compound	case	functional	remark	result
C40-type TaSi2(11−21)/Co(0001) interface	-	r2SCAN+rVV10	this method failed its lab check	work of separation 4.26 J/m²; work of adhesion (at most twice the metal's surface energy) 4.26 J/m²; contact angle 48 degrees
gallium replacing silicon at the interface between CoSi2(001) and Si(001), with half a layer of cobalt	1.69·10¹⁴ at./cm²	HSE06	an idealized interface; the same calculation in r2SCAN failed its lab check	shift of the electron barrier (doped less clean) 0.06 eV
Cr(110)/Sc2Si2O7(010)	-	r2SCAN+rVV10 with HSE06 band edges	this method failed a lab check: a barrier's change between two metals on one substrate	electron barrier 2.09 eV; hole barrier 4.29 eV
NbP(101)/cubic HfO2(111) interface	-	r2SCAN+rVV10	-	shortest distance across 1.91 Å; interface dipole 0.54 eV
BaTe3(001)/InGaAs2(001) [zincblende (100)] interface	-	r2SCAN+rVV10	-	work of separation 0.64 J/m²; shortest distance across 2.61 Å; interface dipole 1.83 eV
GaSb(110)/Mg2NF(001) interface	-	r2SCAN+rVV10	-	work of separation 0.55 J/m²; shortest distance across 2.03 Å; interface dipole 1.04 eV
interface of In0.375Al0.0625Ga0.5625As0.1875P0.0625Sb0.75 with AlSb0.875P0.125, (110) orientation, at the in-plane lattice constant of GaSb	-	HSE06 + spin-orbit coupling	-	electron barrier from the first layer into the second 0.611 eV; hole barrier from the first layer into the second 0.393 eV; calculated first layer's gap 0.441 eV; calculated second layer's gap 1.445 eV
BaAgSb(10-10)/ZnTe(110) interface	-	r2SCAN+rVV10	-	work of separation 0.38 J/m²; shortest distance across 2.57 Å; interface dipole -0.56 eV
P63/mmc NiAs(10-10) on R-3m Sr2NBr(10-14)	-	r2SCAN+rVV10	this method failed a lab check: work of separation	work of separation 0.93 J/m²
TaB/SiGe(001) Schottky contact	-	r2SCAN	-	interface energy 1.90 J/m²
Na on SiGe(110)	-	r2SCAN with HSE06 band edges	-	electron barrier 0.83 eV; hole barrier 0.21 eV
WGe2/InAlAs2(110) Schottky contact	-	r2SCAN	-	interface energy 1.31 J/m²
Cd incorporated on Al or Ga sites at the AlAs/GaAs(001) heterojunction interface	1.56·10¹⁴ at./cm²	HSE06	-	energy relative to the main interface site (in place of Ga, in the interior of GaAs) -0.03 eV; energy relative to the main interface site (in place of Ga, in the second atomic layer of GaAs) 0.00 eV; energy relative to the main interface site (in place of Al, in the first atomic layer of AlAs) 0.00 eV; energy relative to the main interface site (in place of Al, in the interior of AlAs) 0.07 eV
Nb/Ge(110) Schottky contact	-	r2SCAN	-	interface energy 0.39 J/m²
P-4m2 AlGaAs2(100) [zincblende (110)] on P-4m2 Ga2AsP(100) [zincblende (110)]	-	HSE06	not checked against measurements	valence offset (film less substrate) 0.00 eV; conduction offset (film less substrate) 0.00 eV
SiTe2(0001)/rhombohedral Ga2O3(0001) interface	-	r2SCAN+rVV10	-	shortest distance across 2.99 Å; interface dipole -0.92 eV